Computed values

- baddeleyite-type HfO2, tantalum interstitial, spin state with total moment 1 μB for defect charge -2 and 0 μB for defect charge -3: r2SCAN (remark: one charge is never the lowest (negative U); one charge would lose its carrier to a band; from an extrapolated curve; such values missed their lab check) relaxation energy in charge state -3, from the equilibrium geometry of charge state -2 0.87 eV, Huang–Rhys factor S for relaxation in charge state -3 from the geometry of charge state -2 40
- 4H-SiC [P63mc], interstitial Rh, net spin 2 μB at charge +1 and 1 μB at charge 0, in a metastable form at charge +1: DD-r2SCAN (remark: such values missed their lab check) relaxation energy in charge state +1, from the equilibrium geometry of charge state 0 0.48 eV, Huang–Rhys factor S for relaxation in charge state +1 from the geometry of charge state 0 19, effective vibrational energy ħΩ of the charge +1 state along the +1/0 configuration coordinate 21 meV, relaxation energy in charge state 0, from the equilibrium geometry of charge state +1 0.74 eV, Huang–Rhys factor S for relaxation in charge state 0 from the geometry of charge state +1 17, effective vibrational energy ħΩ of the charge 0 state along the +1/0 configuration coordinate 41 meV
- wurtzite GaN [P63mc], Ge on Ga's site next to interstitial H, net spin 0 μB at charge +2 and 1 μB at charge +1, in a metastable form at charge +2: DD-r2SCAN (remark: one charge is never the lowest (negative U); the pair isn't bound at some charges; such values missed their lab check) relaxation energy in charge state +2, from the equilibrium geometry of charge state +1 1.34 eV, Huang–Rhys factor S for relaxation in charge state +2 from the geometry of charge state +1 44, effective vibrational energy ħΩ of the charge +2 state along the +2/+1 configuration coordinate 28 meV, effective vibrational energy ħΩ of the charge +1 state along the +2/+1 configuration coordinate 29 meV, FWHM at 0 K of the luminescence from hole capture by a centre of charge +1 0.40 eV
- beta-Si3N4, arsenic-for-nitrogen substitution, N site with 3 Si ligands, mean bond length 1.74 Å, net spin moment 1 μB when the charge is -3 and 0 μB when it is -4: r2SCAN (remark: it has rearranged away from the named sites; one charge is never the lowest (negative U); an unsure charge correction; such values missed their lab check) relaxation energy in charge state -3, from the equilibrium geometry of charge state -4 0.89 eV, Huang–Rhys factor S for relaxation in charge state -3 from the geometry of charge state -4 34, effective vibrational energy ħΩ of the charge -3 state along the -3/-4 configuration coordinate 21 meV, relaxation energy in charge state -4, from the equilibrium geometry of charge state -3 0.95 eV, Huang–Rhys factor S for relaxation in charge state -4 from the geometry of charge state -3 31, effective vibrational energy ħΩ of the charge -4 state along the -3/-4 configuration coordinate 25 meV